DFT results

orthorhombic CaRh$_{2}$O$_{4}$ in Pnma, No. 62
functional: r²SCAN+rVV10
ΔH$_{f}$: -1.7 eV per atom

triclinic CsSb$_{2}$S$_{4}$ in P$\bar{1}$, No. 2
functional: HSE06+D3
ΔH$_{f}$: -0.6 eV per atom

cubic BaPtGe in P2$_{1}$3, No. 198
functional: r2SCAN meta-GGA
ΔH$_{f}$: -1.0 eV per atom

orthorhombic BiSb$_{2}$Se$_{4}$ in Cmcm, No. 63
functional: r²SCAN+rVV10
ΔH$_{f}$: -0.2 eV per atom

trigonal La$_{4}$Rh$_{2}$Br$_{3}$ in P$\bar{3}$m1, No. 164
functional: r²SCAN+D4
ΔH$_{f}$: -1.4 eV per atom

orthorhombic Dy$_{3}$Pd$_{2}$Ge$_{3}$ in Cmcm, No. 63
functional: r2SCAN meta-GGA
ΔH$_{f}$: -1.0 eV per atom

triclinic MnGa$_{2}$ in P$\bar{1}$, No. 2
functional: r²SCAN+rVV10
ΔH$_{f}$: -0.1 eV per atom

orthorhombic W$_{5}$Al in Cmmm, No. 65
functional: r2SCAN meta-GGA
ΔH$_{f}$: 0.0 eV per atom

Cr2C in P-31m
functional: r2SCAN meta-GGA
ΔH$_{f}$: 0.0 eV per atom

orthorhombic Th$_{6}$PtC$_{4}$ in Cmcm, No. 63
functional: r²SCAN+rVV10
ΔH$_{f}$: -0.6 eV per atom

triclinic BiCoO(AsO$_{4}$) in P$\bar{1}$, No. 2
functional: r²SCAN+U
ΔH$_{f}$: -1.5 eV per atom

orthorhombic Ti$_{2}$SnO$_{6}$ in Pbcn, No. 60
functional: r2SCAN meta-GGA
ΔH$_{f}$: -2.8 eV per atom

triclinic ordered SnSe$_{0.25}$S$_{0.75}$ in P$\bar{1}$, No. 2
functional: r²SCAN+rVV10
ΔH$_{f}$: -0.5 eV per atom

C5A3 (Ca$_{5}$Al$_{6}$O$_{14}$)
functional: HSE06 hybrid DFT
ΔH$_{f}$: -3.1 eV per atom

monoclinic Li$_{4}$(OH)$_{3}$Cl in P2$_{1}$/m, No. 11
functional: r²SCAN+rVV10
ΔH$_{f}$: -1.8 eV per atom

cubic TaGe in P2$_{1}$3, No. 198
functional: DFT (PBEsol)
ΔH$_{f}$: -0.4 eV per atom

orthorhombic Ti$_{4}$SiN$_{2}$ in Cmcm, No. 63
functional: r2SCAN meta-GGA
ΔH$_{f}$: -1.4 eV per atom

rhombohedral ordered CdTe$_{0.8}$S$_{0.2}$ in R3m, No. 160
functional: r2SCAN meta-GGA
ΔH$_{f}$: -0.6 eV per atom

orthorhombic Sr$_{2}$W$_{2}$N$_{5}$ in Ima2, No. 46
functional: HSE06 hybrid DFT
ΔH$_{f}$: -0.7 eV per atom

monoclinic BeSiAsP in Cc, No. 9
functional: r²SCAN+rVV10
ΔH$_{f}$: -0.4 eV per atom

orthorhombic ordered Cd$_{0.5}$Zn$_{0.5}$GeP$_{2}$ in P2$_{1}$2$_{1}$2, No. 18
functional: HSE06 hybrid DFT
ΔH$_{f}$: -0.2 eV per atom

rhombohedral ScAsO$_{3}$ in R3m, No. 160
functional: HSE06 hybrid DFT
ΔH$_{f}$: -2.4 eV per atom

orthorhombic BaPr$_{2}$NiO$_{5}$ in Immm, No. 71
functional: r²SCAN+U
ΔH$_{f}$: -3.0 eV per atom

TiVC2 in R-3m
functional: r2SCAN meta-GGA
ΔH$_{f}$: -0.7 eV per atom